1. CaCd2Sb2 (P-3m1), face: (0 0 1): r2SCAN+rVV10, with faces that a learned potential relaxed and DFT didn't E_f (5 nm NP, from slabs relaxed by MLIP, not DFT) -0.456 eV per atom
2. NdZnON (P63mc): r2SCAN, with faces that a learned potential relaxed and DFT didn't E_f (5 nm NP, from slabs relaxed by MLIP, not DFT) -1.462 eV per atom
3. erbium(III) phosphate (ErPO4) (I41/amd): r2SCAN, with faces that a learned potential relaxed and DFT didn't E_f (5 nm NP, from slabs relaxed by MLIP, not DFT) -3.226 eV per atom
4. SrAlGeH (P3m1), face: (0 0 1): r2SCAN, with faces that a learned potential relaxed and DFT didn't E_f (5 nm NP, from slabs relaxed by MLIP, not DFT) -0.454 eV per atom
5. Y2Os2I (P-6m2), face: (0 0 1): r2SCAN, with faces that a learned potential relaxed and DFT didn't E_f (5 nm NP, from slabs relaxed by MLIP, not DFT) -0.421 eV per atom
6. hexagonal gadolinium oxysulphide: r2SCAN, with faces that a learned potential relaxed and DFT didn't E_f (5 nm NP, from slabs relaxed by MLIP, not DFT) -3.277 eV per atom
7. CsZr2As3 (P-3m1), face: (0 0 1): r2SCAN, with faces that a learned potential relaxed and DFT didn't E_f (5 nm NP, from slabs relaxed by MLIP, not DFT) -0.916 eV per atom
8. monoclinic dysprosium sesquioxide (C2/m): r2SCAN, with faces that a learned potential relaxed and DFT didn't E_f (5 nm NP, from slabs relaxed by MLIP, not DFT) -3.756 eV per atom